Calculated properties

hybrid DFT (HSE06) run on an O vacancy in amorphous Sn-Zn oxide (Sn:Zn = 1:2), mean over 4 sites with 2 Sn + 2 Zn around the O site (remark: a learned potential made the glass; not checked against measurements; the RPA puts such levels lower in energy; some of its traps are shallow in r2SCAN, and may ionise in a larger cell) finished: transition level below conduction band (+2/0) = -0.13 eV, transition level below conduction band (+2/0, after any downhill hop at each charge) = -0.32 eV, transition level below conduction band (+2/0, with both charges kept at one site) = -0.04 eV
HISS run on a-In-Ga-O (In:Ga = 1:5) containing an O_i defect, site where the 0 charge state forms a peroxide anion, each O coordinated to two Ga, at 2.00 and 2.09 Å for one O and 1.87 and 1.99 Å for the other (remark: a learned potential made the glass; not checked against measurements, and a related check on crystals missed; a single hole may be bound too weakly; one site in one model; includes a lasting rearrangement of the glass) finished: transition level below conduction band (0/-1) = 1.08 eV, transition level above valence band (0/-1) = 3.10 eV
hybrid DFT (HSE06) run on self-trapped holes (a peroxide at charge +2) in amorphous Ga-Zn oxide (Ga:Zn = 1:5), within a few Å of an O site at the valence band maximum, originally coordinated to four Zn atoms at 1.90, 1.98, 1.98 and 2.01 Å (remark: a learned potential made the glass; not checked against measurements, and a related check on crystals missed; a single hole may be bound too weakly; one site in one model; includes a lasting rearrangement of the glass) finished: transition level below conduction band (+2/+1) = 1.21 eV, transition level below conduction band (+1/0) = 2.23 eV, transition level above valence band (+2/+1) = 1.33 eV, transition level above valence band (+1/0) = 0.31 eV
dielectric-dependent range-separated hybrid r2SCAN run on Zr on B's site in free-standing monolayer h-BN (remark: the conduction band edge is a weakly bound state; such values missed their lab check) finished: transition level below conduction band (+1/0) = 4.53 eV
HISS run on interstitial O in amorphous Ga-Zn oxide (Ga:Zn = 1:1), at a site where it rests at charge 0 as a peroxide ion, with O bonded to Ga at 1.92 Å, Ga at 1.93 Å, and O bonded to Zn at 2.04 Å, Zn at 2.13 Å (remark: a learned potential made the glass; not checked against measurements, and a related check on crystals missed; a single hole may be bound too weakly; one site in one model; may include the glass's own relaxation; a lower form of another sort isn't counted) finished: transition level below conduction band (0/-1) = 1.20 eV, transition level above valence band (0/-1) = 2.56 eV
HSE06 (relaxed in HSE06) run on a-In-Si-O (In:Si = 5:1) containing an H_i defect, mean across samples (remark: a learned potential made the glass; not checked against measurements; the RPA puts such levels lower in energy) finished: transition level below conduction band (+1/-1, between each charge's most stable site, counting only the hydride at -1) = -0.97 eV
DD-PBE0 run on H_i in a-In-Mg-Zn-O (In:Mg:Zn = 3:1:2), site mean (remark: a learned potential made the glass; not checked against measurements) finished: transition level below conduction band (+1/-1, counting only the hydride at -1) = -0.66 eV
DD-PBE0 run on O at an interstitial site in a-In2O3, site mean (remark: a learned potential made the glass; not checked against measurements, and a related check on crystals missed) finished: transition level below conduction band (0/-2) = 0.87 eV
hybrid DFT (HSE06) run on N on O's site in amorphous Ga-Zn oxide (Ga:Zn = 5:1), at an O site originally bonded to Ga at 1.84 Å, Ga at 1.88 Å, Ga at 1.90 Å (remark: a learned potential made the glass; not checked against measurements, and a related check on crystals missed; a single hole may be bound too weakly; one site in one model) finished: transition level below conduction band (+1/0) = 1.97 eV, transition level below conduction band (0/-1) = 1.42 eV, transition level above valence band (+1/0) = 1.43 eV, transition level above valence band (0/-1) = 1.97 eV
hybrid DFT (HSE06) run on a-In-Mg-O (In:Mg = 5:1) containing an H_i defect, model 2 (145 atoms/cell) (remark: a learned potential made the glass; not checked against measurements; the RPA puts such levels lower in energy) finished: transition level below conduction band (+1/-1, between each charge's most stable site, counting only the hydride at -1) = -1.24 eV, transition level below conduction band (+1/-1, between each charge's most stable site) = -0.80 eV
HISS run on O_i in a-In-Ga-Zn-O (In:Ga:Zn = 1:3:2), where the defect of charge 0 is a peroxide species, each O coordinated to Ga and Zn, the first at 1.92 and 2.12 Å, the second at 1.89 and 2.00 Å, respectively (remark: a learned potential made the glass; not checked against measurements, and a related check on crystals missed; a single hole may be bound too weakly; one site in one model; includes a lasting rearrangement of the glass) finished: transition level below conduction band (-1/-2) = 2.07 eV, transition level above valence band (-1/-2) = 1.70 eV
DD-RSH-CAM run on B-niobia, phosphorus interstitial (remark: a lower state may be missing; this method missed its lab check) finished: transition level below conduction band (+4/+2) = 0.49 eV, transition level below conduction band (+2/+1) = 0.47 eV
DFT (r2SCAN) run on interstitial O in loosely packed, low-density amorphous InGaZnO4 (5.53 g/cm³), at a site where it rests at charge 0 as a peroxide ion, with O bonded to Zn at 2.00 Å, In at 2.16 Å, and O bonded to Zn at 2.06 Å, Zn at 2.11 Å, In at 2.28 Å (remark: a learned potential made the glass; not checked against measurements, and a related check on crystals missed; a single hole may be bound too weakly; one site in one model) finished: transition level below conduction band (0/-1) = 0.54 eV, transition level above valence band (0/-1) = 0.85 eV
DD-PBE0 run on interstitial H in amorphous In-Sn-Zn oxide (In:Sn:Zn = 1:1:1), mean over samples (remark: a learned potential made the glass; not checked against measurements) finished: transition level below conduction band (+1/-1, between each charge's most stable site, counting only the hydride at -1) = -0.92 eV
DFT (r2SCAN) run on interstitial O in amorphous In-Ga-Zn oxide (In:Ga:Zn = 2:1:1), at a site where it rests at charge 0 as a peroxide ion, with O bonded to Ga at 2.01 Å, In at 2.18 Å, and O bonded to In at 2.20 Å, In at 2.21 Å, In at 2.60 Å (remark: a learned potential made the glass; not checked against measurements, and a related check on crystals missed; the RPA puts such levels lower in energy; one site in one model; includes a lasting rearrangement of the glass) finished: transition level below conduction band (0/-2) = 0.65 eV
hybrid DFT (HSE06) run on H_i in a-In-Ga-Mg-O (In:Ga:Mg = 1:1:1), model 6 (154 atoms/cell) (remark: a learned potential made the glass; not checked against measurements; the RPA puts such levels lower in energy) finished: transition level below conduction band (+1/-1, between each charge's most stable site, counting only the hydride at -1) = -0.47 eV, transition level below conduction band (+1/-1, between each charge's most stable site) = 0.04 eV
DD-PBE0 run on O-site N dopant in amorphous InGaZnO (In/Ga/Zn = 5/1/3), at the oxygen site bound to zinc at 1.91 and 1.99 Å and to indium at 2.25 Å before defect formation (remark: a learned potential made the glass; not checked against measurements, and a related check on crystals missed; one site in one model) finished: transition level below conduction band (+1/-1) = 0.61 eV
DFT (r2SCAN) run on H_i in a-In-Al-Zn-O (In:Al:Zn = 3:1:2), model 5 (154 atoms/cell) (remark: a learned potential made the glass; not checked against measurements; the RPA puts such levels lower in energy) finished: transition level below conduction band (+1/-1, between each charge's most stable site, counting only the hydride at -1) = -1.09 eV
hybrid DFT (HSE06) run on interstitial O in amorphous In-Ga-Zn oxide (In:Ga:Zn = 3:1:1), at a site where it rests at charge 0 as a peroxide ion, with O bonded to In at 2.26 Å, In at 2.29 Å, In at 2.31 Å, and O bonded to In at 2.27 Å, In at 2.28 Å (remark: a learned potential made the glass; not checked against measurements, and a related check on crystals missed; a single hole may be bound too weakly; one site in one model; includes a lasting rearrangement of the glass) finished: transition level below conduction band (-1/-2) = 0.47 eV, transition level above valence band (-1/-2) = 1.53 eV
hybrid DFT (HSE06) run on rhombohedral barium titanium oxide, fluorine dopant on an oxygen site (remark: the host's gap is unsure; this method missed its lab check) finished: transition level below conduction band (+1/0) = 0.62 eV
DD-RSH-CAM run on ferroelectric LN, copper interstitial (remark: a lower state may be missing; less sure for a partly filled d or f shell; the guest may have taken a host atom's site; this method missed its lab check) finished: transition level below conduction band (+1/0) = 0.94 eV
hybrid DFT (HSE06) run on interstitial H in amorphous In-Ga-Sn-Zn oxide (In:Ga:Sn:Zn = 2:1:1:2), model 2 (145 atoms/cell) (remark: a learned potential made the glass; not checked against measurements; the RPA puts such levels lower in energy; the trap may ionise in a larger cell) finished: transition level below conduction band (+1/-1, between each charge's most stable site) = -0.77 eV
hybrid DFT (HSE06) run on molecular O2 at an interstitial site in a-In-Zn-O (In:Zn atomic ratio 1:2), at a site beside a void where it rests at charge 0 as a triplet O2 molecule, with O bonded to Zn at 2.25 Å, Zn at 2.41 Å, and O bonded to no metal (remark: a learned potential made the glass; not checked against measurements, and a related check on crystals missed; one site in one model; includes a lasting rearrangement of the glass) finished: transition level below conduction band (-1/-2) = 0.49 eV
DFT (r2SCAN) run on O-site Cl dopant in a-Ga2O3, O site, d(Ga–O) = 1.79, 1.86, 1.98 Å in the defect-free cell (remark: a learned potential made the glass; not checked against measurements; one site in one model; one of its charges may have a lower form; the ion has left its site, so it's more like an interstitial near a neutral vacancy; includes a lasting rearrangement of the glass) finished: transition level below conduction band (+1/-1) = 0.07 eV
HISS run on H_i in a-In-Sn-Zn-O (In:Sn:Zn = 4:1:1), model 6 (150 atoms/cell) (remark: a learned potential made the glass; not checked against measurements) finished: transition level below conduction band (+1/-1, between each charge's most stable site, counting only the hydride at -1) = -1.18 eV, transition level below conduction band (+1/-1, between each charge's most stable site) = -0.74 eV
HISS run on O_i in a-In-Ga-Zn-O (In:Ga:Zn = 1:2:1), at a site where it rests at charge 0 as a peroxide ion, with O bonded to Ga at 1.91 Å, Zn at 1.94 Å, and O bonded to Ga at 1.87 Å (remark: a learned potential made the glass; not checked against measurements, and a related check on crystals missed; a single hole may be bound too weakly; one site in one model; includes a lasting rearrangement of the glass) finished: transition level below conduction band (-1/-2) = 2.05 eV, transition level above valence band (-1/-2) = 1.69 eV
DFT (r2SCAN) run on a-In-Zn-O (In:Zn = 5:1) containing an O_i defect, site whose q = 0 relaxed structure is a peroxide, In–O distances 2.13 and 2.21 Å to one O and 2.14, 2.33 and 2.63 Å to its partner (remark: a learned potential made the glass; not checked against measurements, and a related check on crystals missed; the RPA puts such levels lower in energy; one site in one model; includes a lasting rearrangement of the glass) finished: transition level below conduction band (0/-2) = 0.21 eV
HISS run on oxygen vacancy (V_O) in amorphous tin zinc oxide with Sn:Zn = 1:1, site mean (remark: a learned potential made the glass; not checked against measurements; some of its traps are shallow in r2SCAN, and may ionise in a larger cell) finished: transition level below conduction band (+2/0) = 0.34 eV, transition level below conduction band (+2/0, after any downhill hop at each charge) = 0.08 eV, transition level below conduction band (+2/0, with both charges kept at one site) = 0.50 eV
hybrid DFT (HSE06) run on rutile germanium oxide [P4_2/mnm], silicon dopant on an oxygen site (remark: the host's gap may be too narrow) finished: transition level below conduction band (+4/+2) = 1.17 eV
HSE06 (relaxed in HSE06) run on H_i in a-In-W-Zn-O (In:W:Zn = 3:1:2), model 3 (155 atoms/cell) (remark: a learned potential made the glass; not checked against measurements; the RPA puts such levels lower in energy) finished: transition level below conduction band (+1/-1, between each charge's most stable site, counting only the hydride at -1) = -0.46 eV, transition level below conduction band (+1/-1, between each charge's most stable site) = -0.09 eV
hybrid DFT (HSE06) run on O-site N dopant in amorphous InGaZnO (In/Ga/Zn = 1/1/4), O site, original bond lengths 1.83 Å (Ga), 1.98 Å (Zn), 2.05 Å (In) (remark: a learned potential made the glass; not checked against measurements, and a related check on crystals missed; a single hole may be bound too weakly; one site in one model; includes a lasting rearrangement of the glass) finished: transition level below conduction band (+1/0) = 0.15 eV, transition level above valence band (+1/0) = 2.12 eV
DFT (r2SCAN) run on a-In-Zn-O (In:Zn = 1:1) containing an O_i defect, where, in charge state 0, a peroxide bond joins an O lying 1.96 and 2.09 Å from two Zn atoms to an O lying 2.06 Å from Zn and 2.13 Å from In (remark: a learned potential made the glass; not checked against measurements, and a related check on crystals missed; the RPA puts such levels lower in energy; one site in one model) finished: transition level below conduction band (0/-2) = 0.35 eV